amorphous In-Ga-Zn oxide (In:Ga:Zn = 2:3:1), O atom (bonded to 1 Ga and 2 Zn at 1.83 to 1.93 Å), defect-free, quenched sample 4 / r2SCAN meta-GGA (remark: such values missed their lab check; a learned potential made the glass) / oxygen-17 quadrupolar coupling C_Q 5.34 MHz / quadrupolar asymmetry parameter ηQ 0.13
amorphous In-Ga-Zn oxide (In:Ga:Zn = 10:1:1), O atom (bonded to 3 In and 1 Zn; 3.68 Å from the defect) at interstitial H (charge +1; as a hydroxyl; nearest metals In at 2.8 Å, Zn at 2.8 Å, In at 2.9 Å, Ga at 3.4 Å and In at 3.7 Å) / LAK on r2SCAN geometries (remark: such values missed their lab check; a learned potential made the glass; includes a lasting rearrangement of the glass) / oxygen-17 quadrupolar coupling C_Q 1.44 MHz
amorphous In-Ga oxide (In:Ga = 2:1), O atom (bonded to 3 In; to 3 In and 1 Ga without the defect; 2.27 Å from the defect) at an O vacancy (charge +2; the missing O was bonded to 4 In; nearest metals In at 2.1 Å, In at 2.2 Å, In at 2.4 Å, In at 2.7 Å and In at 3.2 Å) / HSE06 on r2SCAN geometries (remark: such values missed their lab check; a learned potential made the glass) / oxygen-17 quadrupolar coupling C_Q 3.66 MHz
amorphous oxide of In and Ga in the atomic ratio 1:5, O atom (bonded to 3 Ga at 1.83 to 2.02 Å), defect-free, melt-quenched sample 4 / HSE06 on r2SCAN geometries (remark: such values missed their lab check; a learned potential made the glass) / oxygen-17 quadrupolar coupling C_Q 5.90 MHz
amorphous mixed oxide of indium, gallium and zinc in the atomic proportions 3:2:1, O atom (bonded to 2 In, 1 Ga and 1 Zn; 3.25 Å from the defect) at interstitial H (charge -1; as a hydroxyl; nearest metals Ga at 2.3 Å, Ga at 2.6 Å, Zn at 2.6 Å, Ga at 2.7 Å and In at 2.9 Å) / HSE06 on r2SCAN geometries (remark: such values missed their lab check; a learned potential made the glass; it may ionize in a larger cell; metals trap two of the electrons, and in HSE06 such forms are almost never as stable as charge +1) / oxygen-17 quadrupolar coupling C_Q 3.88 MHz
amorphous oxide of In and Zn in the atomic ratio 2:1, O atom (bonded to 3 In and 1 Zn; 2.92 Å from the defect) at interstitial H (charge +1; as a hydroxyl; nearest metals Zn at 2.4 Å, In at 2.5 Å, In at 2.6 Å, In at 2.7 Å and Zn at 2.8 Å) / LAK on r2SCAN geometries (remark: such values missed their lab check; a learned potential made the glass) / oxygen-17 quadrupolar coupling C_Q 1.37 MHz
amorphous mixed oxide of indium, gallium and zinc in the atomic proportions 3:1:2, O atom (bonded to 2 In, 1 Ga and 1 Zn; 3.33 Å from the defect) at interstitial H (charge +1; as a hydroxyl; nearest metals Zn at 2.4 Å, In at 2.5 Å, Zn at 2.7 Å, In at 2.8 Å and Ga at 2.8 Å) / HSE06 on r2SCAN geometries (remark: such values missed their lab check; a learned potential made the glass; the sign means little, as η is near 1) / oxygen-17 quadrupolar coupling C_Q -1.02 MHz
amorphous oxide of In and Zn in the atomic ratio 1:5, O atom (bonded to 4 Zn at 1.91 to 2.03 Å), defect-free, melt-quenched sample 4 / HSE06 on r2SCAN geometries (remark: such values missed their lab check; a learned potential made the glass) / oxygen-17 quadrupolar coupling C_Q 2.76 MHz
amorphous In-Zn oxide (In:Zn = 1:3), O atom (bonded to 1 In and 3 Zn; to 1 In and 4 Zn without the defect; 3.19 Å from the defect) at an O vacancy holding two H (charge 0; as two H on metals; the missing O was bonded to 1 In and 3 Zn; nearest metals In at 2.0 Å, Zn at 2.1 Å, Zn at 2.1 Å, Zn at 2.3 Å and In at 3.3 Å) / LAK on r2SCAN geometries (remark: such values missed their lab check; a learned potential made the glass) / oxygen-17 quadrupolar coupling C_Q 2.71 MHz
amorphous Ga-Zn oxide (Ga:Zn = 5:1), O atom (bonded to 3 Ga at 1.84 to 2.03 Å) (the higher in coupling of 2 such), defect-free, quenched sample 4 / r2SCAN meta-GGA (remark: such values missed their lab check; a learned potential made the glass) / oxygen-17 quadrupolar coupling C_Q 5.45 MHz / quadrupolar asymmetry parameter ηQ 0.30
amorphous oxide of In and Ga in the atomic ratio 1:2, O atom (bonded to 2 In and 2 Ga; to 2 In and 1 Ga without the defect; 3.39 Å from the defect) at an O vacancy (charge +2; the missing O was bonded to 1 In and 2 Ga; nearest metals In at 2.4 Å, Ga at 2.5 Å, Ga at 2.6 Å, Ga at 2.8 Å and Ga at 3.2 Å) / r2SCAN meta-GGA (remark: such values missed their lab check; a learned potential made the glass; includes a lasting rearrangement of the glass) / oxygen-17 quadrupolar coupling C_Q -1.98 MHz / quadrupolar asymmetry parameter ηQ 0.78
amorphous oxide of Ga and Zn in the atomic ratio 1:1, O atom (bonded to 2 Ga and 1 Zn; 2.95 Å from the defect) at an O vacancy holding one H (charge +1; as H on metal; the missing O was bonded to 1 Ga and 2 Zn; nearest metals Ga at 1.7 Å, Zn at 2.0 Å, Zn at 2.2 Å, Zn at 2.9 Å and Zn at 3.8 Å) / LAK on r2SCAN geometries (remark: such values missed their lab check; a learned potential made the glass) / oxygen-17 quadrupolar coupling C_Q 4.40 MHz